Simulation summary

time-dependent LDA gives CsHS [P4/nmm] a main peak position of the TDDFT energy-loss function of 21.1 eV. time-dependent LDA predicts that BaSeCl6 [R-3m] has a main peak position of the TDDFT energy-loss function of 23.5 eV. time-dependent LDA gives OsAl [No. 221] a main peak position of the TDDFT energy-loss function of 24.0 eV. time-dependent LDA gives Li₂AuP [No. 194] a main peak position of the TDDFT energy-loss function of 17.8 eV. time-dependent LDA predicts that TiP₂ [No. 62] has a main peak position of the TDDFT energy-loss function of 21.0 eV. time-dependent LDA gives RaHCl [No. 129] a main peak position of the TDDFT energy-loss function of 23.5 eV. time-dependent LDA gives LiAlCl4 [P-42c] a main peak position of the TDDFT energy-loss function of 19.7 eV. time-dependent r2SCAN gives Mo₃Pt [No. 11] a main peak position of the TDDFT energy-loss function of 26.0 eV. time-dependent LDA gives HCl [No. 36] a main peak position of the TDDFT energy-loss function of 21.0 eV. time-dependent LDA predicts that Ir₃Si [No. 140] has a main peak position of the TDDFT energy-loss function of 29.6 eV. time-dependent LDA gives KS₂Cl₇ [No. 2] a main peak position of the TDDFT energy-loss function of 22.2 eV. time-dependent LDA gives Na₃SrAu [No. 99] a main peak position of the TDDFT energy-loss function of 6 eV. time-dependent LDA predicts that EuCl9 [P1] has a main peak position of the TDDFT energy-loss function of 21.5 eV. time-dependent LDA gives BaBe2Cl6 [C2] a main peak position of the TDDFT energy-loss function of 23.4 eV. time-dependent LDA predicts that Mg₂PCl [No. 166] has a main peak position of the TDDFT energy-loss function of 16.0 eV. time-dependent LDA gives HfTcN [P4/nmm] a main peak position of the TDDFT energy-loss function of 25.0 eV. time-dependent LDA gives K₂LiAlH₆ [No. 225] a main peak position of the TDDFT energy-loss function of 13.2 eV. time-dependent LDA predicts that layered hexagonal MgMoN₂ has a main peak position of the TDDFT energy-loss function of 25.5 eV. time-dependent LDA gives EuCl2 [Pnma] a main peak position of the TDDFT energy-loss function of 27.8 eV. time-dependent LDA gives LiMg₃S₃Cl [No. 123] a main peak position of the TDDFT energy-loss function of 17.6 eV. time-dependent LDA predicts that Ta₄MoC₅ [No. 87] has a main peak position of the TDDFT energy-loss function of 26.3 eV. time-dependent LDA predicts that Ba₂EuS₆ [No. 5] has a main peak position of the TDDFT energy-loss function of 22.8 eV. time-dependent LDA predicts that VIrSi [No. 62] has a main peak position of the TDDFT energy-loss function of 23.2 eV. time-dependent LDA gives Si2B3P3 [R3m] a main peak position of the TDDFT energy-loss function of 20.6 eV. time-dependent r2SCAN gives Tc₂Ir₃Pt [No. 38] a main peak position of the TDDFT energy-loss function of 31.5 eV. time-dependent LDA predicts that Ba2MgCl6 [C2/m] has a main peak position of the TDDFT energy-loss function of 23.5 eV. time-dependent r2SCAN gives Mo₂Ir₆B [No. 164] a main peak position of the TDDFT energy-loss function of 30.0 eV. time-dependent LDA predicts that Li₃HS [No. 127] has a main peak position of the TDDFT energy-loss function of 15.9 eV. time-dependent LDA gives LaIr₂Si₂ [No. 129] a main peak position of the TDDFT energy-loss function of 26.5 eV. time-dependent LDA predicts that Ba₂AlNbO₆ [No. 225] has a main peak position of the TDDFT energy-loss function of 27.7 eV. time-dependent r2SCAN gives Re8RuAl2Si3 [P4mm] a main peak position of the TDDFT energy-loss function of 26.1 eV. time-dependent LDA predicts that TcRu₂RhB₆ [No. 156] has a main peak position of the TDDFT energy-loss function of 27.4 eV.